Simulation summary

At the GGA-PBEsol level, the Σ3 (44-5)/(-2-27)[1-10] asymmetric tilt grain boundary in CsCl-type IrAl (remark: not checked against measurements) shows a GB energy of 0.817 J m⁻².

According to optB88-vdW//r2SCAN+rVV10, MoCl5 adsorbed on a full inhibitor layer of trimethoxy(propyl)silane (bound by Si(nPr)(OMe)3 → SiC5H13O2* + CH2O* + ½ H2; 2.0 per nm²), less one molecule per cell, on bare (110) face of molybdenum (1.54 nm² cell) (remark: not checked against measurements; its electronic state is in doubt) has a molecular ΔE_ads (negative for binding) of -6.70 eV.

At the r2SCAN+rVV10 level, the etch step (*O)SnF3 + HF(g) + H2O(g) → *OH + H2O(g) + SnF4(g) (HF breaking the last Sn-O back bond, with H2O as the proton's relay; once the site has reacted with 2 HF; Sn in place of the reacting Si atom; the site also has a dative bond to *OH) on (101)-oriented α-cristobalite SiO2 with 4.9 single surface silanol groups per square nanometer (1.63 nm² cell) (remark: this method missed its lab check on barriers; a barrierless path may exist; a higher saddle may lie on the way; a lower adsorbed state, with the proton already passed, may exist; a proton is already shared or passed in the adsorbed state; the saddle covers only a later part of the step) shows an activation energy from the adsorbed state of 1.03 eV.

According to PBEsol + Landauer transport, the Sc-rich antiphase boundary on (1 0 0) with displacement vector 1/2[1 -1 0] in L12 Al3Sc (remark: the same calculation in r2SCAN missed its lab check on pure metals' clean boundaries) has a resistance-area product of 2.68 fΩ m², a mean electron reflectance of 61.0 % and a Landauer conductance per unit cross-sectional area of 0.2272 ×10¹⁵ S/m².

According to ωB97M-V/C-PCM//B3LYP-D4, the aqueous oxidation of the Ge-Ge bond of GeH(OH)2-GeH3 (a cluster model of germanium) by H2O2 (3 further explicit waters, etchant at 1 mol/L, multistep oxidation) (remark: this method missed its lab check; the change with temperature is unreliable; a lower path may exist; ωB97M-V's barriers for Ge and SiGe are far above those from measured etch rates) has a lg(k/s⁻¹) per bond from Eyring theory at 80 °C and c(etchant) = 1 mol/L of -8.1.

At the RPBE//r2SCAN+rVV10 level, the reaction HfCl4 → HfCl3* + Cl* (dissociative adsorption) on TiO2 (anatase, clean (101) surface) (1.16 nm² cell) (remark: not checked against measurements) shows an adsorption energy before reaction (negative if bound) of -0.19 eV, a ΔE_rxn from the separated reactants to the product of -0.03 eV and a ΔE_rxn from the separated reactants to the product, at the most favourable site found of 0.04 eV.

At the GGA-PBEsol level, CaTiO3 (perovskite, 8 f.u.) with Nb-for-Ti substitution (×2) and Ca vacancy (×1) (lowest arrangement found, stress-free, space group P1) (remark: not checked against measurements) shows a min. optical phonon freq. at Γ (39 atoms/cell, no NAC) of 86 cm^-1 and a frequency of the highest zone-center optical mode (39 atoms per cell, no LO/TO splitting) of 838 cm^-1.

At the non-spin-polarized r2SCAN+rVV10//rev-vdW-DF2 in VASP level, the reaction SiF2I* → SiF2* + I* on MnP-type RhSi(011) (remark: the same calculation in rev-vdW-DF2 missed its lab check; these minima needn't be the lowest) shows a forward reaction barrier relative to the local minimum directly before the TS of 0.009 eV and a reverse activation energy relative to the adjacent product-side local minimum of 0.363 eV.

At the r²SCAN level, the N-vacancy pair (N_O–v_Ga) in monoclinic gallium sesquioxide (in its lowest form at each charge) (remark: not checked against measurements) shows a charge-state +4 relaxation volume, Fermi level pinned to the valence band edge of 3.5 Å^3, a charge-state +4 relaxation volume, Fermi level pinned to the conduction band edge of 32.3 Å^3, a dΔE_f/dε for (001) in-plane biaxial strain (positive in tension), q = +4, ε_F = 0 at the VBM of -5 meV/% and a strain derivative of the defect formation energy under uniaxial tension along [100], charge state +4, Fermi level at the VBM of -14 meV/%.

According to HSE06 ΔSCF on r2SCAN+rVV10 geometries, a Ta atom (bonded to 5 N, and to O of the surface) of intact adsorbed Ta(NMe2)5 on (2×1)-reconstructed Si(100) surface with one Si–OH and one Si–H per dimer, all Si–OH on the same side of the row (coverage 0.85 per nm²) (remark: not checked against measurements; less sure for a transition metal in a compound) has a core-level Ta 4f7/2 binding-energy shift (relative to Ta bonded to 5 N in gaseous Ta(NMe2)5) of -0.42 eV.

At the CCSD(T)//ωB97X-D3(BJ) level, the gas-phase dissociative ionization e⁻ + TeCl(OEt) → TeCl + OEt⁺ (rearranged) + 2 e⁻ (remark: not checked against measurements) shows a thermochemical threshold E_th(0 K) of 8.64 eV.

At the LDA level, wurtzite GaN alloyed with Li and Si at 4.17% and 8.33% of the cation sites, respectively (stress-free, one quasi-random Ga42Si4Li2N48 cell) (remark: not checked against measurements) shows a lattice constant a of 3.135 Å and a unit-cell parameter c of 5.102 Å.